First-principles data

LAK ΔSCF on r2SCAN geometries predicts that a Ga atom (neighbours O at 1.85, 1.85 and 1.92 Å; H at 1.54 Å; nearest metal Ga at 3.08 Å; 1.54 Å from the defect) at an O vacancy holding two H (charge 0; as two H on metals; the missing O was bonded to 2 Ga and 1 Zn; nearest metals Ga at 1.7 Å, Ga at 2.9 Å, Ga at 3.1 Å, Zn at 3.6 Å and Ga at 3.7 Å) in amorphous oxide of Ga and Zn in the atomic ratio 1:1 (remark: not checked against measurements; a learned potential made the glass; includes a lasting rearrangement of the glass) has a ΔBE(Ga 2p) relative to the Ga mean in the defect-free film of -0.19 eV.